{"compound": "(V_N + F) near the interface of polar-oriented Al0.25Ga0.75N with overlying Si3N4", "system": "depth 3.9 Å in Al0.25Ga0.75N from interface 1 between metal-polar (0001) Al0.25Ga0.75N and Si3N4", "method": "hybrid DFT (HSE06)", "remark": "one site in one model; this method missed its lab check", "transition level above valence band of Al0.25Ga0.75N (+2/0) [eV]": 2.66}
{"compound": "an Al vacancy near the interface of Al2O3 on Al0.25Ga0.75N(0001)", "system": "3.4 Å into the Al0.25Ga0.75N from interface 1, the Ga face, (0001), of Al0.25Ga0.75N against Al2O3, at a site bonded to 4 N", "method": "TASK", "remark": "one site in one model; a metastable level in HSE06; the defect moves or rebonds away from this site; the same calculation in HSE06 missed its lab check", "transition level above valence band of Al0.25Ga0.75N (+3/+2) [eV]": 0.76}
{"compound": "nitrogen dangling bond with three Ga neighbours plus an added F atom, near the interface of SiO2 grown on the polar faces of Al0.25Ga0.75N", "system": "depth 1.1 Å in the Al0.25Ga0.75N, N-polar (000-1) face against SiO2, interface 2", "method": "TASK", "remark": "one site in one model; a lower structure may be missing; the passivant doesn't stay bonded at the defect; the defect moves or rebonds away from this site; a nearby site is lower; a lower state of another sort isn't counted; the same calculation in HSE06 missed its lab check", "transition level above valence band of Al0.25Ga0.75N (0/-1) [eV]": 0.70}